Computed values

Within PBEsol on r2SCAN geometries, Fe diffusion by exchange with a vacancy in Ni2Al3 (P-3m1) (on Ni's site, paired with a vacancy of Ni) (remark: the same calculation in r2SCAN missed its lab check; the whole cell distorts, so it may depend on the cell's size) is found to have an Ea for diffusion at constant cv of 2.71 eV.

Within PBEsol on r2SCAN geometries, Sn diffusion by exchange with a vacancy in NbN (P-6m2) (on Nb's site, paired with a vacancy of Nb) (remark: the same calculation in r2SCAN missed its lab check) is found to have an Ea for diffusion at constant cv of 2.90 eV.

Within DFT (r2SCAN), Cd diffusion by exchange with a vacancy in TiN (Fm-3m) (on Ti's site, paired with a vacancy of Ti) (remark: this method missed its lab check) is found to have an Ea for diffusion at constant cv of 3.52 eV.

Within DFT (r2SCAN), Sb diffusion by exchange with a vacancy in TaC (Fm-3m) (on C's site, paired with a vacancy of C) (remark: this method missed its lab check; may not be converged with the cell's size) is found to have an Ea for diffusion at constant cv of 3.53 eV.

Pt diffusion by exchange with a vacancy in IrO2 (P42/mnm) (on Ir's site, paired with a vacancy of Ir) was studied in optB86b-vdW on r2SCAN geometries (remark: the same calculation in r2SCAN missed its lab check; a structure wasn't relaxed in its final electronic state), where its Ea for diffusion at constant cv equals 4.45 eV.

Ir diffusion by exchange with a vacancy in NiSi (Pnma) (starting from Ir on Si's site and a vacancy of Si, whose lowest pair has Ir moved to Ni's site, axes b < a < c) was studied in DFT (r2SCAN) (remark: this method missed its lab check), where its Ea for diffusion at constant cv equals 0.58 eV.

Within PBEsol on r2SCAN geometries, Y migration by the vacancy mechanism in RuAl (Pm-3m) (on Ru's site, paired with a vacancy of Ru) (remark: the same calculation in r2SCAN missed its lab check; an upper bound) is found to have an Ea for diffusion at constant cv of 2.02 eV.

Vanadium diffusion by exchange with a vacancy in MoN (Pnma) (on Mo's site, paired with a vacancy of Mo, axes b < c < a) was studied in RPBE on r2SCAN geometries (remark: the same calculation in r2SCAN missed its lab check; the perfect host can distort, which makes this less sure), where its Ea for diffusion at constant cv equals 2.28 eV.

Au diffusion by exchange with a vacancy in TaB2 (P6/mmm) (on Ta's site, paired with a vacancy of Ta) was studied in DFT (r2SCAN) (remark: this method missed its lab check; the ideal crystal is unstable in this method), where its Ea for diffusion at constant cv equals 4.51 eV.

Within optB86b-vdW on r2SCAN geometries, Mg migration by the vacancy mechanism in Ta2N (P-31m) (on Ta's site, paired with a vacancy of Ta) (remark: the same calculation in r2SCAN missed its lab check) is found to have an Ea for diffusion at constant cv of 3.68 eV.

Ti diffusion by exchange with a vacancy in ZrC (Fm-3m) (on Zr's site, paired with a vacancy of Zr) was studied in RPBE on r2SCAN geometries (remark: the same calculation in r2SCAN missed its lab check; a lower path may be missing), where its Ea for diffusion at constant cv equals 4.46 eV.

Mg diffusion by exchange with a vacancy in ZrN (Fm-3m) (on Zr's site, paired with a vacancy of Zr) was studied in RPBE on r2SCAN geometries (remark: the same calculation in r2SCAN missed its lab check), where its Ea for diffusion at constant cv equals 3.81 eV.

Within optB86b-vdW on r2SCAN geometries, vacancy-mediated Sb diffusion on the Ti sublattice in Ti2CN (I41/amd) (an ordered alloy) (remark: the same calculation in r2SCAN missed its lab check) is found to have an Ea for diffusion at constant cv of 3.98 eV.

Pd diffusion by exchange with a vacancy in TaSi2 (P6222) (on Si's site, paired with a vacancy of Si) was studied in PBEsol on r2SCAN geometries (remark: the same calculation in r2SCAN missed its lab check), where its Ea for diffusion at constant cv equals 0.80 eV.

Within DFT (r2SCAN), La diffusion by exchange with a vacancy in AuAl2 (Fm-3m) (on Al's site, paired with a vacancy of Al) (remark: this method missed its lab check; an upper bound) is found to have an Ea for diffusion at constant cv of -0.41 eV.

Ge diffusion by exchange with a vacancy in Nb2N (P-31m) (on Nb's site, paired with a vacancy of Nb) was studied in RPBE on r2SCAN geometries (remark: the same calculation in r2SCAN missed its lab check), where its Ea for diffusion at constant cv equals 2.37 eV.

Be migration by the vacancy mechanism in WC (P-6m2) (on W's site, paired with a vacancy of W) was studied in PBEsol on r2SCAN geometries (remark: the same calculation in r2SCAN missed its lab check; may not be converged with the cell's size), where its Ea for diffusion at constant cv equals 2.53 eV.

Re diffusion by exchange with a vacancy in Ru2Al3 (I4/mmm) (on Ru's site, paired with a vacancy of Ru) was studied in PBEsol on r2SCAN geometries (remark: the same calculation in r2SCAN missed its lab check), where its Ea for diffusion at constant cv equals 2.76 eV.

Be diffusion by exchange with a vacancy in V2AlC (P63/mmc) (on Al's site, paired with a vacancy of Al) was studied in PBEsol on r2SCAN geometries (remark: the same calculation in r2SCAN missed its lab check), where its Ea for diffusion at constant cv equals 0.91 eV.

W diffusion by exchange with a vacancy in ZrSi2 (Cmcm) (on Zr's site, paired with a vacancy of Zr, axes c < a < b) was studied in RPBE on r2SCAN geometries (remark: the same calculation in r2SCAN missed its lab check; an upper bound), where its Ea for diffusion at constant cv equals 4.11 eV.

Be diffusion by exchange with a vacancy in TiB2 (P6/mmm) (on Ti's site, paired with a vacancy of Ti) was studied in RPBE on r2SCAN geometries (remark: the same calculation in r2SCAN missed its lab check; may not be converged with the cell's size), where its Ea for diffusion at constant cv equals 4.53 eV.

Ga migration by the vacancy mechanism in TaN (P-62m) (on Ta's site, paired with a vacancy of Ta) was studied in optB86b-vdW on r2SCAN geometries (remark: the same calculation in r2SCAN missed its lab check; may not be converged with the cell's size), where its Ea for diffusion at constant cv equals 4.54 eV.

Within RPBE on r2SCAN geometries, vacancy-mediated Ga diffusion on the N sublattice in TiAlN2 (I41/amd) (an ordered alloy) (remark: the same calculation in r2SCAN missed its lab check) is found to have an Ea for diffusion at constant cv of 2.43 eV.

Re diffusion by exchange with a vacancy in CuAl2 (I4/mcm) (on Al's site, paired with a vacancy of Al) was studied in PBEsol on r2SCAN geometries (remark: the same calculation in r2SCAN missed its lab check), where its Ea for diffusion at constant cv equals 1.08 eV.

Within DFT (r2SCAN), Pd migration by the vacancy mechanism in NbC (Fm-3m) (on C's site, paired with a vacancy of C) (remark: this method missed its lab check) is found to have an Ea for diffusion at constant cv of 3.08 eV.

Na diffusion by exchange with a vacancy in RuSi (Pm-3m) (on Si's site, paired with a vacancy of Si) was studied in RPBE on r2SCAN geometries (remark: the same calculation in r2SCAN missed its lab check; may not be converged with the cell's size), where its Ea for diffusion at constant cv equals 2.36 eV.

Ag diffusion by exchange with a vacancy in Ta2AlC (P63/mmc) (on Al's site, paired with a vacancy of Al) was studied in PBEsol on r2SCAN geometries (remark: the same calculation in r2SCAN missed its lab check), where its Ea for diffusion at constant cv equals 0.79 eV.

V migration by the vacancy mechanism in Ti5Si3 (P63/mcm) (on Ti's site, paired with a vacancy of Ti) was studied in optB86b-vdW on r2SCAN geometries (remark: the same calculation in r2SCAN missed its lab check), where its Ea for diffusion at constant cv equals 3.00 eV.

Al diffusion by exchange with a vacancy in HfB2 (P6/mmm) (on Hf's site, paired with a vacancy of Hf) was studied in RPBE on r2SCAN geometries (remark: the same calculation in r2SCAN missed its lab check; may not be converged with the cell's size; an upper bound; a lower path may be missing), where its Ea for diffusion at constant cv equals 5.14 eV.

Within optB86b-vdW on r2SCAN geometries, Cr migration by the vacancy mechanism in HfC (Fm-3m) (on Hf's site, paired with a vacancy of Hf) (remark: the same calculation in r2SCAN missed its lab check; a lower path may be missing) is found to have an Ea for diffusion at constant cv of 3.75 eV.

Within PBEsol on r2SCAN geometries, vanadium diffusion by exchange with a vacancy in Ti2N (P42/mnm) (on Ti's site, paired with a vacancy of Ti) (remark: the same calculation in r2SCAN missed its lab check) is found to have an Ea for diffusion at constant cv of 2.77 eV.

Within optB86b-vdW on r2SCAN geometries, Si diffusion by exchange with a vacancy in MoP (P-6m2) (on P's site, paired with a vacancy of P) (remark: the same calculation in r2SCAN missed its lab check) is found to have an Ea for diffusion at constant cv of 1.94 eV.